| Crystal | Symmetry | Case | Functional | Remark | E_f [eV per atom] |
|---|---|---|---|---|---|
| Zn4Lu | I4/mmm | - | PET-OMAD-S (machine-learned potential) | - | -0.21 |
| Ga2PSb | P3m1 | P3m1 configuration, 12% heteroatomic pairs | r²SCAN+D3(BJ) | doubtful: it includes the strain energy of another functional's geometry | -0.27 |
| Sn3ZnMg2O6 | Cm | - | r²SCAN | - | -1.85 |
| Rb3SbSeTe3 | R3m | - | PET-OMat-S (machine-learned potential) | - | -0.72 |